At the r2SCAN+rVV10 level, layered hexagonal (held flat) AlN with Ca on 16.7% of the cation sites and Hf on 16.7% of the cation sites (clamped to the wurtzite phase's (0001) plane at -1% biaxial strain, one quasi-random Al32Ca8Hf8N48 cell) shows a cell volume divided by the number of cation sites of 21.76 Å³, a c-to-a ratio of 1.444 and a σin-plane, mean (+ tensile, − compressive) of -26.0 GPa.

At the PBEsol on r2SCAN geometries level, the recoil ejection of Mo from the surface of clean Mo(100) (kick along the outward normal to the outermost Mo, 9 Mo-Mo bonds to the surface, 0.79 nm² cell at 0 K) (remark: the same calculation in r2SCAN missed its lab check on differences between elements' cohesive energies) shows a ΔE for removal of neutral Mo to infinity (all atoms frozen) of 7.97 eV.

At the r2SCAN ΔSCF on r2SCAN+rVV10 geometries level, a surface Zn atom (bonded to 3 O, and to N of the adsorbate; 1.1 Å below the adsorbate-free surface's top heavy atom; one of 2 alike) beside intact adsorbed Hf(NMe2)4 on hydroxylated wurtzite ZnO(0001), with 5.6 bridging OH per nm² (coverage 0.92 per nm²) (remark: its lab check passed, but had no case like this; the slab has an unscreened polarization field; the slab's own field lowers the top's lines by roughly 0.2 eV against the substrate's; a bond of the surface opens) shows a Zn 2p3/2 chemical shift referenced to the substrate's own Zn 2p3/2 line of 0.08 eV and an initial-state term of ΔEB(Zn 2p3/2) relative to the substrate line of 0.11 eV.

At the RPBE//rev-vdW-DF2 level, HCHO on CO-precovered Ir(111) (7.8 CO/nm²) (lateral cell area: 1.03 nm²) (remark: the same calculation in rev-vdW-DF2 missed its lab check on clean surfaces; the layer rearranges into a higher form than its reference, and a lower one may exist; an adsorbed state may be short-lived) shows a ΔE_ads relative to the clean surface (positive = weaker adsorption) of 0.70 eV.

At the r2SCAN on HSE06 geometries level, a hydrogen–strontium defect pair (H_i–Sr_Hf) in m-HfO2 (charge 0, spin 1/2, about C1 symmetry, nucleus: Hf with 7 O at 1.97 to 2.32 Å, 2.1 Å from the atom with the most spin) (remark: this charge is never the stable one; the isotropic part lacks core polarization) shows an A_iso(¹⁷⁷Hf) of -20.0 MHz and a ¹⁷⁷Hf anisotropic hyperfine parameter b (A∥ = a + 2b) of -1.05 MHz.

According to scalar-relativistic r2SCAN, an isolated pair of neutral Os and Hg atoms (lowest electronic state found, spin-unrestricted) has a net number of unpaired spins at a separation of 1.2 Å of 2, a net number of unpaired spins at a separation of 1.3 Å of 2, a net number of unpaired spins at a separation of 1.4 Å of 2, a net number of unpaired spins at a separation of 1.5 Å of 2, a net number of unpaired spins at a separation of 1.6 Å of 2 and a net number of unpaired spins at a separation of 1.8 Å of 2.

According to r2SCAN+rVV10, a single Ti adatom on Ru(0001) under 1.5% of biaxial compression has a dTS(ad–Ru), shortest, lowest-barrier hop of 2.29 Å, a height above the topmost atom of the clean surface at the saddle point of the lowest-barrier hop of 1.83 Å, a Bader partial charge at the lowest-barrier hop's transition state of 1.13 e and a size of the adatom's Hirshfeld spin moment at the activated state of the easiest hop of 0.00 μB.

According to harmonic transition-state theory on RPBE//rev-vdW-DF2, the reaction Ta(CH3)3Cl2* → Ta(CH3)2Cl2* + CH3* on Al-terminated Al3Ta(110) precovered with 17.9 Ta per nm² (1.4 nm² cell) (remark: it may split as it lands; may be too fast, as any rise to the separated fragments isn't counted; DFT didn't follow the whole path; further bonds break past the saddle) has a base-10 logarithm of the forward reaction rate constant in s⁻¹ at 200 °C of 9.2, a base-10 logarithm of the forward reaction rate constant in s⁻¹ at 300 °C of 9.8 and a base-10 logarithm of the forward reaction rate constant in s⁻¹ at 400 °C of 10.2.

At the HSE06 on r2SCAN geometries level, heavily Be-doped InAlP2 (P-4m2) with 6.25% substitution on the In sublattice (6.8×10²⁰ cm⁻³) (ordered alloy supercell, periodic charge-neutral doping, pristine r2SCAN lattice constants, SOC not included) (remark: not checked against measurements) shows a Fermi level penetration into the valence band (rigid bands of the pure host, same hole density) of 0.219 eV and a DOS at the Fermi level in the rigid-band approximation (undoped host, same hole density) of 6.5e+21 per eV per cm³.

According to TASK, C on O's site near the interface of amorphous SiO2 on β-Ga2O3(-201) (β-Ga2O3, 3.2 Å from interface 1) (remark: one site in one model; one charge is only metastable; includes a wider rearrangement of the stack; an unsure charge correction; the same calculation in HSE06 missed its lab check) has a defect transition energy (+5/+4) measured upward from the top of the β-Ga2O3 valence band of -0.12 eV.

At the LC-ωPBE-D3(BJ)/SMD//B3LYP-D4 level, H2O2-mediated Sn–O bond scission in the SnO2 model cluster Sn(OH)F2-OSn(OH)3 in water without cleavage of the etchant's O–O bond (1 M etchant, 3 more waters treated explicitly, bond from the metal to the incoming group forms first) (remark: this method missed its lab check; rough, as its top isn't a saddle; the metal has fewer neighbors than in many solids, so may react far more easily than its film; the metal may hold too few waters; ωB97M-V's barriers on metals are below measured ones; forms with a further bridge, which can be much lower, were left out) shows a ΔG‡(25 °C, largest rise from reactants or any earlier minimum, incl. off-path) of 59.3 kJ/mol and a log₁₀(k_TST/s⁻¹) per bond (25 °C, [etchant] = 1 M) of 2.4.

According to r²SCAN, an O atom (bonded to 1 In and 2 Ga; 3.59 Å from the defect) at interstitial H (charge +1; as a hydroxyl; nearest metals Ga at 2.4 Å, Ga at 2.5 Å, Ga at 2.6 Å, Ga at 3.0 Å and Ga at 3.4 Å) in amorphous indium-gallium oxide (1:5 In:Ga) (remark: not checked against measurements; a learned potential made the glass; without the cell's charged background, about 0.2 eV higher per unit of positive charge; with the core hole its sign may differ) has an O 1s binding energy shift without final-state effects, relative to the O average in the defect-free film of 0.11 eV and an initial-state ΔBE(O 1s) vs. the same atom without the defect of -0.01 eV.

At the r²SCAN level, interstitial indium near the interface between amorphous Al2O3 and the underlying amorphous InGa3Zn2O8 (2.8 Å into the amorphous InGa3Zn2O8 from interface 1, bonded to 6 O at charge +3, bonded to 1 Ga + 3 O at charge +1) (remark: one site in one model; one charge is only metastable; the glass itself may hold the carrier; includes a wider rearrangement of the stack; not converged with the cell's size; the same calculation in HSE06 missed its lab check) shows a +3/+2 trap level above the valence band edge of amorphous InGa3Zn2O8 of 1.99 eV and a +3/+1 trap level above the valence band edge of amorphous InGa3Zn2O8 of 1.84 eV.

According to ωB97M-V//r2SCAN+rVV10, O2 on clean GaP(110) (coverage 0.80 per nm², reacted: split into 2 × O (on Ga and P), 1 O-O bond opened) (remark: the same calculation in r2SCAN+rVV10 missed its lab check; other products may be lower) has an energy of reactive adsorption from the gas phase, negative for exothermic adsorption of -5.10 eV.

According to rev-vdW-DF2, an ordered monolayer of the carboxylic acid C7HF5O2 (R-COOH → RCOO* + H*, R = pentafluorophenyl, H* on a surface anion) on unmodified WO3(001) in the monoclinic phase (surface density 1.84 molecules per nm², 1 in each cell) (remark: not checked against measurements; protons moved, so the layer isn't quite the equation's product) has a SAM formation energy per molecule vs the unfunctionalized surface and gas-phase precursor (negative if exothermic) of -1.46 eV and a monolayer formation energy per unit area from the uncoated surface and the gas (negative if favourable) of -2.7 eV/nm².

At the optB88-vdW//rev-vdW-DF2 level, the reaction SiCl2F* → SiClF* + Cl* on Si-terminated ZrSi2(021) (axes c < a < b) (remark: not checked against measurements) shows a reaction energy for separately adsorbed reactants and products of -0.56 eV.

According to HISS, Ru on Ti's site in rutile TiO2 in P42/mnm (net spin 2 μB at charge +2 and 3 μB at charge +1) (remark: a lower electronic state was found; depends on the cell's size; such values missed their lab check) has a Franck–Condon shift dFC in charge state +2, from the geometry of charge state +1 of 0.83 eV, an electron–phonon coupling strength (Huang–Rhys factor) in charge state +2, from the geometry of charge state +1 of 23, a 1D effective phonon energy ħΩ, charge +2, +2/+1 CCD of 28 meV, a Franck–Condon shift dFC in charge state +1, from the geometry of charge state +2 of 1.11 eV, an electron–phonon coupling strength (Huang–Rhys factor) in charge state +1, from the geometry of charge state +2 of 32 and a 1D effective phonon energy ħΩ, charge +1, +2/+1 CCD of 29 meV.

At the LAK on r2SCAN geometries level, an In atom (with a share of the trapped electrons; neighbours O at 2.12, 2.17, 2.19 and 2.29 Å; nearest metal In at 2.88 Å; 2.2 Å from the defect) at an O vacancy holding one H (charge -1; as H on metal; the missing O was bonded to 2 In and 1 Zn; nearest metals Zn at 1.9 Å, In at 2.1 Å, In at 2.2 Å, Zn at 2.6 Å and Zn at 2.9 Å) in amorphous indium-zinc oxide (1:3 In:Zn) (remark: such values missed their lab check, which had only other elements; a learned potential made the glass; it may ionize in a larger cell; metals trap two of the electrons, and in HSE06 such forms are almost never as stable as charge +1) shows a C_Q(¹¹⁵In) of 178 MHz and an electric field gradient asymmetry parameter of 0.36.

At the HSE06 on r2SCAN geometries level, an O atom (of a hydroxyl; neighbours Zn at 1.99 Å (which has 4 O), Zn at 2.01 Å (4 O), Zn at 2.03 Å (5 O); H at 0.985 Å; 0.99 Å from the defect) at interstitial H (charge +1; as a hydroxyl; nearest metals Zn at 2.4 Å, Zn at 2.4 Å, Zn at 2.4 Å, Ga at 2.6 Å and Zn at 2.8 Å) in amorphous gallium-zinc oxide (1:2 Ga:Zn) (remark: such values missed their lab check; a learned potential made the glass; includes a lasting rearrangement of the glass) shows an oxygen-17 quadrupolar coupling C_Q of -5.23 MHz and an electric field gradient asymmetry parameter of 0.29.

According to r2SCAN on HSE06 geometries, a zinc–calcium defect pair (Zn_Ga–Ca_Ga) in wurtzite GaN in P63mc (charge -1, spin 1/2, about Cs symmetry, nucleus: Ga with 4 N at 1.94 to 1.95 Å, 3.35 Å from the atom with the most spin) has a ⁶⁹Ga quadrupolar coupling constant CQ of 3.88 MHz and a spin density integrated over the atom's Voronoi cell of -0.002 electrons.

According to r²SCAN, an O atom (bonded to 1 In, 1 Ga and 2 Zn; 2.80 Å from the defect) at interstitial H (charge +1; as a hydroxyl; nearest metals Ga at 2.3 Å, Ga at 2.6 Å, In at 2.8 Å, Zn at 2.9 Å and In at 3.0 Å) in amorphous InGaZnO4 (cooled at 3 K/ps) (remark: not checked against measurements; a learned potential made the glass; includes a lasting rearrangement of the glass; without the cell's charged background, about 0.2 eV higher per unit of positive charge; with the core hole its sign may differ) has an O 1s binding energy shift without final-state effects, relative to the O average in the defect-free film of 0.01 eV and an initial-state ΔBE(O 1s) vs. the same atom without the defect of -0.01 eV.

At the r²SCAN level, an In atom (bonded to 6 O; to 4 O without the defect; 2.61 Å from the defect) at interstitial H (charge +1; as a hydroxyl; nearest metals Ga at 2.5 Å, In at 2.6 Å, Zn at 2.7 Å, In at 2.8 Å and Ga at 2.8 Å) in a-InGaZnO (In:Ga:Zn = 2:3:1) (remark: such values missed their lab check, which had only other elements; a learned potential made the glass) shows a C_Q(¹¹⁵In) of -264 MHz and an electric field gradient asymmetry parameter of 0.48.

According to LAK on r2SCAN geometries, 4H-SiC (P63mc) with Ti on 2.78% of the C sites (1.3×10²¹ cm⁻³) (periodic array of neutral dopants, site beside 4 Si (quasi-cubic), at the undoped r2SCAN lattice, site symmetry m, no spin-orbit coupling) (remark: not checked against measurements) has a free-carrier-to-dopant ratio n_free/N_dop (carriers in host bands) of 0.00.

According to GGA-PBEsol, N diffusion along the Σ3 (112)[1-10] symmetric tilt grain boundary in bcc W (remark: the same calculation in r2SCAN missed its lab check) has an energy penalty for substitutional occupancy by N relative to its most stable state there of 2.17 eV and an energy of interstitial N above the most favourable N configuration there of 0.00 eV.

At the LAK on r2SCAN geometries level, a hydroxyl's H at interstitial H (charge +1) in a-InGaZnO (In:Ga:Zn = 4:1:1) (remark: such values missed their lab check, which had only other elements; a learned potential made the glass; some sites aren't minima in HSE06; some sites include a lasting rearrangement of the glass) shows an average absolute value of C_Q(²H) across 30 sites of 0.230 MHz, a ²H nuclear quadrupole coupling constant C_Q (absolute value, minimum over 30 sites) of 0.133 MHz, a ²H nuclear quadrupole coupling constant C_Q (absolute value, maximum over 30 sites) of 0.311 MHz, a 1σ spread in the magnitude of C_Q(²H) across 30 sites of 0.048 MHz, a magnitude of the ²H quadrupole coupling constant C_Q (e²qQ/h), mean of 4 sites whose O bonds to 2 In of 0.227 MHz and an absolute ²H quadrupole coupling constant C_Q, averaged over the 4 sites where the attached O is coordinated by 2 In and 1 Ga of 0.234 MHz.

At the RPBE on r2SCAN geometries level, dissolved Cd in ZrC in Fm-3m (rich limits set by the pure elements or spontaneous vacancies, ignoring other compounds) (remark: not checked against measurements) shows an equilibrium interstitial diffusion activation energy Q in the Zr-rich limit, measured from its lowest-energy site of 6.63 eV and an equilibrium interstitial diffusion activation energy Q in the C-rich limit, measured from its lowest-energy site of 5.85 eV.

At the RPBE//rev-vdW-DF2 level, the formation of Ni* and cyclo[C(CHCH3)CHCHCHCH]* from Ni(cyclo[C(CHCH3)CHCHCHCH])* on the NiAl(100) surface terminated by Al atoms (remark: the saddle is mainly another motion than the bond's breaking) shows a barrier height from the adsorbed reactant to the transition state of 0.55 eV.

At the HSE06 level, interstitial H near the Al2O3/Si(001) interface (0.5 Å into the amorphous Al2O3 from interface 1, the upper (001) face of Si against Al2O3, bonded to 1 O at charge +1, bonded to 1 Al at charge -1) (remark: one site in one model; shallow levels aren't counted; its depth differs with its charge) shows a thermodynamically stable charge state with the Fermi level at the Si valence band maximum of 1 e and a thermodynamically stable charge state for EF at the Si CBM of -1 e.

At the HSE06 on r2SCAN+rVV10 geometries level, substitutional aluminum at the Hf site in the 180° polarization domain wall lying on (010) in Pca2_1 Hf0.5Zr0.5O2 (tetragonal pattern conserved, polar layers in registry, cation order in alternating planes along c, ε_biax = -1% perpendicular to the polar axis, q = -1, defect at (0, 0, 0) in fractional coordinates of the non-polar parent cell, 53 Å² of wall per defect, O remains in its cation tetrahedron during motion) (remark: not checked against measurements) shows a domain-wall propagation barrier in the absence of the defect, at equal wall area of 0.094 eV.

At the r2SCAN+rVV10 level, planar-constrained hexagonal h-ZnO doped with Sc on 8.33% of cation sites and charge-balanced by 4.17% cation vacancies (relaxed lattice parameters and positions (zero stress), one Zn42Sc4O48 SQS, no configurational averaging) (remark: the same calculation in HSE06 missed its lab check) shows a theoretical Eg (counting any defect levels) of 1.67 eV.

According to r²SCAN, an O atom (bonded to 2 In, 1 Ga and 1 Zn; 3.38 Å from the defect) at interstitial H (charge -1; as H on metal; nearest metals Ga at 1.6 Å, In at 2.6 Å, Ga at 2.7 Å, Zn at 2.7 Å and Ga at 2.8 Å) in a-InGaZnO (In:Ga:Zn = 2:1:1) (remark: not checked against measurements; a learned potential made the glass; usually not the lowest form at this charge; without the cell's charged background, about 0.2 eV higher per unit of positive charge; with the core hole its sign may differ) has an O 1s binding energy shift without final-state effects, relative to the O average in the defect-free film of 0.32 eV and an initial-state ΔBE(O 1s) vs. the same atom without the defect of -0.12 eV.

According to r²SCAN, Br migration by the interstitial mechanism in NiSi in Pnma (at rest Br takes a site of Si and pushes that atom out, at the highest saddle for diffusion along [010], Br next to 3 Ni and 3 Si, host Ni/Si displaced off the lattice sites) has a nearest Br–Ni separation of 2.23 Å, a nearest Br–Si separation of 2.46 Å, a d(Br–V_Si) with the vacancy at the nearest ideal Si site of 0.96 Å and an off-centre distance of Br from the nearest Ni vacancy site of 1.5 Å.